Computed values

We ran binary-encounter-Bethe (BEB) theory on Hartree-Fock orbitals with an ωB97M-V threshold on gaseous InCl2(hmds) (name: (bis(trimethylsilyl)amido)dichloroindium) (remark: not checked against measurements) and found that its peak position of the electron-impact ionization cross section is 74 eV. We ran binary-encounter-Bethe (BEB) theory on G0W0 levels//ωB97X-D3(BJ) on gaseous SiH2F (name: fluorosilyl radical) (remark: not checked against measurements) and found that its peak position of the electron-impact ionization cross section is 78 eV. When gaseous SnF3 (name: tin trifluoride) is calculated with binary-encounter-Bethe (BEB) theory on G0W0 levels//ωB97X-D3(BJ) (remark: not checked against measurements), the peak position of the electron-impact ionization cross section is 102 eV. When gaseous Sb(CF3) (name: (trifluoromethyl)antimony) is calculated with binary-encounter-Bethe (BEB) theory on G0W0 levels//ωB97X-D3(BJ) (remark: not checked against measurements), the peak position of the electron-impact ionization cross section is 85 eV. We ran binary-encounter-Bethe (BEB) theory on G0W0 levels//ωB97X-D3(BJ) on gaseous Al(NEt2)2 (name: bis(diethylamido)aluminium) (remark: not checked against measurements) and found that its peak position of the electron-impact ionization cross section is 70 eV. We ran binary-encounter-Bethe (BEB) theory on Hartree-Fock orbitals with an ωB97M-V threshold on gaseous GaCl2(hfac) (name: dichloro(hexafluoroacetylacetonato)gallium) (remark: not checked against measurements) and found that its peak position of the electron-impact ionization cross section is 101 eV. When gaseous SiMe2(NMe2)2 (name: bis(dimethylamino)dimethylsilane) is calculated with binary-encounter-Bethe (BEB) theory on G0W0 levels//ωB97X-D3(BJ) (remark: not checked against measurements), the peak position of the electron-impact ionization cross section is 72 eV. When gaseous S(OEt)2 (name: diethoxosulfur) is calculated with binary-encounter-Bethe (BEB) theory on G0W0 levels//ωB97X-D3(BJ) (remark: not checked against measurements), the peak position of the electron-impact ionization cross section is 77 eV.